{"compound": "m-zirconium dioxide", "system": "Pd_i migration, path: the lowest for long-range travel within one plane, charge +2", "method": "r2SCAN", "remark": "a rival form or path lies close; it may have changed its form; not checked against measurements", "activation energy for migration under +2% biaxial strain in the (001) plane [eV]": 3.671}